Computed values

r2SCAN+SOC gives the Ga_Al defect (next to 6 Al and 6 V) in TiV3Al2C2 (space group P3m1) (1 in every 8 substituted) (remark: doubtful: it includes the strain energy of another functional's geometry) a substitution energy of 0.02 eV. rev-vdW-DF2 predicts that the Mo_Ti defect in rock-salt TiC (1 in every 16 substituted) (remark: doubtful: it includes the strain energy of another functional's geometry) has a substitution energy of 1.20 eV. LDA predicts that the Se_C defect in Hf4C3N (space group Pm-3m) (1 in every 12 substituted) (remark: doubtful) has a substitution energy of 1.99 eV. LAK predicts that As substituting for Ge in PtGe2 (space group Pnnm) (1 in 16) (remark: doubtful: it includes the strain energy of another functional's geometry) has a substitution energy of -0.24 eV. MACE-MPA-0 (machine-learned potential) predicts that the P_Sb defect (site 1 of 5) in ordered Ga0.8Al0.2Sb (space group Cm) (1 in every 15 substituted) has a substitution energy of -0.34 eV. LDA gives Al substituting for Si (site 1 of 2) in α-Si3N4 (space group P31c) (1 in 12) (remark: doubtful: it includes the strain energy of another functional's geometry) a substitution energy of 1.71 eV. r2SCAN+rVV10 predicts that As substituting for Te (next to 3 Mo) in WMoSe3Te (space group P3m1) (1 in 6) (remark: doubtful: it includes the strain energy of another functional's geometry) has a substitution energy of 0.68 eV. PBE predicts that In substituting for Al in GaAlP2 (space group P-4m2) (1 in 8) has a substitution energy of 0.93 eV. BLYP gives the P_C defect in Hf3CN2 (space group P-3m1) (1 in every 4 substituted) (remark: doubtful: it includes the strain energy of another functional's geometry) a substitution energy of 2.16 eV. PBEsol predicts that the Sb_Sn defect (site 2 of 2) in Ag5CuSn2 (space group Pm) (1 in every 8 substituted) has a substitution energy of 0.32 eV. PBEsol predicts that the Zr_Nb defect in Ti5NbN6 (space group P-3m1) (1 in every 4 substituted) has a substitution energy of -1.16 eV. LAK predicts that the Bi_As defect in Ag3AsS4 (space group P-43m) (1 in every 4 substituted) (remark: doubtful: it includes the strain energy of another functional's geometry) has a substitution energy of 0.64 eV. LDA gives the Ge_In defect in β-InSe (1 in every 16 substituted) (remark: doubtful: it includes the strain energy of another functional's geometry) a substitution energy of 1.30 eV. PBE predicts that the Zn_Ga defect in CuAu-type CuGaSe2 (1 in every 8 substituted) (remark: doubtful: it includes the strain energy of another functional's geometry) has a substitution energy of -0.02 eV. r2SCAN predicts that Sb substituting for Ge in Ba2ZnGe2O7 (space group P-421m) (1 in 4) has a substitution energy of 2.55 eV. r2SCAN predicts that the Hf_Sn defect (site 1 of 2) in Sn2Si3GeN8 (space group Pm) (1 in every 4 substituted) (remark: doubtful) has a substitution energy of -4.25 eV.